{"formula": "tetragonal NaNi4H8", "sg": "I-4m2", "xc": "r2SCAN", "V/N [A^3/atom]": 8.2}